First-principles data

* CaS2 (#71): N12 transverse speed of sound in a polycrystal 2.503 km/s, elastic Debye temperature 296.4 K
* SrSnS3 (#167), same cell size and shape as BaSnS3: r2SCANh+SOC theoretical band gap 0.99 eV
* FeTaF6 (#225), uniaxial [001] strain of -1%: CHGNet 0.3.0 (machine-learned potential) (remark: without LO-TO splitting) top optical phonon 564 cm-1
* MgCd3SeS3 (#160): DFT-PBEsol static permittivity 9.1
* SrAgCuSi2 (I-4m2): SevenNet-l3i5 (machine-learned potential) (remark: without LO-TO splitting) top optical phonon 376 cm-1
* ScAl3AsS3 (Immm): PET-OMAD-S (machine-learned potential) elastic Debye temperature 312.8 K
* ZrSiCSn (P3m1): HISS density of states within about 0.2 eV of the Fermi level 0.346 states/eV per atom, mean Fermi velocity 3.937 10⁵ m/s
* α-TiAu, applied [110]–[001] shear of +3.38%: HSE12 density of states within about 0.2 eV of the Fermi level 0.338 states/eV per atom, mean Fermi velocity 6.242 10⁵ m/s, energy relative to the unstrained cell 6.277 meV/atom, shear stress 3.631 GPa